First-principles data

Within r2SCAN+rVV10, BaTiO<sub>3</sub>(100) (P4mm)/AgAuF<sub>4</sub>(100) (I4/mcm) is found to have a d<sub>min</sub> (film–substrate) of 2.13 Å.
the In<sub>0.125</sub>Al<sub>0.375</sub>Ga<sub>0.5</sub>As<sub>0.5625</sub>P<sub>0.4375</sub>/InAlP (In content 25%) heterojunction on In<sub>0.25</sub>Al<sub>0.75</sub>P(001) was studied in HSE06 with spin–orbit coupling, where its CBO (second layer − the first layer) equals -0.272 eV, its VBO (first layer − the second layer) equals 0.570 eV, its calculated energy gap of the first layer equals 1.90 eV and its calculated energy gap of the second layer equals 2.20 eV.
Within r2SCAN+rVV10 with HSE06 band edges, SrCO<sub>3</sub>(101) (Pnma) contacted by LaBi(100) (Fm-3m) (remark: this method failed a lab check: a barrier's change between two metals on one substrate) is found to have a Schottky barrier height for electrons of 1.84 eV and a Schottky barrier height for holes of 4.56 eV.
Within r2SCAN+rVV10, MoSi<sub>2</sub>(001) (I4/mmm)/WC(10-10) (P-6m2) is found to have a W<sub>sep</sub> of 3.45 J/m², a d<sub>min</sub> (film–substrate) of 1.82 Å and a contact potential difference V<sub>CPD</sub> of -0.864 eV.
Within r2SCAN+rVV10 with HSE06 band edges, Pb<sub>3</sub>O<sub>4</sub>(110) (Pbam) contacted by YB<sub>4</sub>(100) (P4/mbm) (remark: this method failed a lab check: a barrier's change between two metals on one substrate) is found to have a Schottky barrier height for electrons of -0.00840 eV and a Schottky barrier height for holes of 1.75 eV.
amorphous Al2Sr2O5 on GaN was studied in dielectric-dependent PBE0 (remark: a learned potential made the glass), where its calculated insulator band gap equals 6.14 eV.
Within r2SCAN+rVV10, ZnSb(010) (Pbca)/IrAs<sub>3</sub>(110) (Im-3) is found to have a W<sub>sep</sub> of 1.49 J/m², a d<sub>min</sub> (film–substrate) of 2.33 Å and a potential step due to the interface dipole of -0.0969 eV.
Within r2SCAN+rVV10, InAs(100) (F-43m)/Si(100) (Fd-3m) is found to have a d<sub>min</sub> (film–substrate) of 2.33 Å and a potential step due to the interface dipole of 0.646 eV.
Within r2SCAN+rVV10, I41/amd YVO4(110) on R-3 Y6WO12(01-12) is found to have a W<sub>sep</sub> of 1.92 J/m², a d<sub>min</sub> (film–substrate) of 2.18 Å and a potential step due to the interface dipole of 2.61 eV.
Within r2SCAN+rVV10 with HSE06 band edges, Li<sub>3</sub>As(0001) (P6<sub>3</sub>/mmc)/BN(0001) (P6<sub>3</sub>/mmc) is found to have a VBO (film − the substrate) of 3.85 eV and a CBO (film − the substrate) of -0.587 eV.
Within r²SCAN, FeGe (iron monogermanide) (P4/mmm, no. 123) is found to have an E<sub>form</sub> of 0.27 eV per atom.
Within r2SCAN+rVV10 with HSE06 band edges, ScAlO<sub>3</sub>(001) (Pnma)/HfO<sub>2</sub>(100) (P4<sub>2</sub>/nmc) is found to have a VBO (film − the substrate) of 0.371 eV and a CBO (film − the substrate) of 0.602 eV.
Within r2SCAN+rVV10, Rh(111) (Fm-3m)/ZrTe<sub>2</sub>(0001) (P-3m1) is found to have a W<sub>sep</sub> of 1.54 J/m², a d<sub>min</sub> (film–substrate) of 2.54 Å and a contact potential difference V<sub>CPD</sub> of 0.237 eV.
Within r2SCAN with HSE06 band edges, Sn/ZnTe(001) (remark: this method failed a lab check: a barrier's change between two contacts on one III–V crystal; this method failed a lab check: a barrier's change between two nitrides or other such compounds on Si or Ge) is found to have a Schottky barrier height for electrons of 1.18 eV and a Schottky barrier height for holes of 0.778 eV.
FeAl<sub>6</sub>(111) (Cmcm)/AlF<sub>3</sub>(01-12) (R-3c) was studied in r2SCAN+rVV10, where its d<sub>min</sub> (film–substrate) equals 1.77 Å and its potential step due to the interface dipole equals -0.946 eV.
Within r2SCAN+rVV10, PtCoO<sub>2</sub>(01-12) (R-3m)/ZnGa<sub>2</sub>O<sub>4</sub>(100) (Fd-3m), lattice match 2 is found to have a d<sub>min</sub> (film–substrate) of 1.89 Å and a potential step due to the interface dipole of 0.251 eV.